{"formula": "rutile SnO₂", "sg": "P4₂/mnm", "experimental value": "electron mass = 0.3 m_e (density-of-states)", "xc": "DFT (PBEsol)", "mean electron mass [m_e]": 0.18}
{"formula": "ordered AlP₀.₅As₀.₅", "sg": "R3m", "case": "ε_[0001] = +3%, uniaxial", "xc": "DFT (PBE)", "mean electron mass [m_e]": 0.33}